Task: estimate the SevenNet-0 (machine-learned potential) result for a Ge_Ga center (next to 4 Sb) in Ga₃InP₂Sb₂ in P4̄m2 (1/12 substitution).
Answer: substitutional energy 0.58 eV